Calculations on the reaction O-H* + Ru(EtCp)2 → O-Ru(EtCp)* + EtCpH (Ru(EtCp)2 = bis(ethylcyclopentadienyl)ruthenium) at a full inhibitor layer of CF3COOH (bound by CF3COOH + OH* → C2O2F3* + H2O; 3.4 per nm²), less one molecule per cell, on amorphous SiO2 with 4.1 OH per nm² (1.45 nm² cell, gas at 10 Pa) with transition-state theory on optB88-vdW//r2SCAN+rVV10 (remark: not checked against measurements; one patch of a glass that a learned potential made; the separated products may be too high; the slab has a lower form; with estimated vibrations) yield an Arrhenius activation energy for product desorption into the gas phase at 250 °C of 0.94 eV and a log10(k<sub>des</sub>/s⁻¹) of the gaseous product at 250 °C of 8.7.
With transition-state theory on optB88-vdW//r2SCAN+rVV10, we obtain for the reaction [C5H7O2]* + Ru(tmm)(CO)3 → [C5H7O2]Ru(tmm)(CO)2* + CO (Ru(tmm)(CO)3 = tricarbonyl(trimethylenemethane)ruthenium) at a full inhibitor layer of acetylacetone (enol) (bound by Hacac + NH2* → C5H7O2* + NH3; 3.4 per nm²) on amorphous Si3N4 with 4.3 NH2 and 4.3 NH per nm² (1.16 nm² cell, gas at 10 Pa) (remark: not checked against measurements; its edge-sharing tetrahedra may be unusually reactive; one patch of a glass that a learned potential made; the slab has a lower form; with estimated vibrations) an Arrhenius activation energy for product desorption into the gas phase at 250 °C of 0.16 eV and a log10(k<sub>des</sub>/s⁻¹) of the gaseous product at 250 °C of 12.0.
Calculations on the reaction OH* + Si(nBu)(OH)3 → C4H11O3Si* + H2O (Si(nBu)(OH)3 = butyltrihydroxysilane) on a-HfO<sub>2</sub> (6.7 OH/nm²) (1.19 nm² periodic slab, gas held at 10 Pa) with transition-state theory on rev-vdW-DF2//r2SCAN+rVV10 (remark: not checked against measurements; one patch of a glass that a learned potential made; with estimated vibrations) yield an Arrhenius activation energy for product desorption into the gas phase at 250 °C of 0.88 eV and a log10(k<sub>des</sub>/s⁻¹) of the gaseous product at 250 °C of 8.0.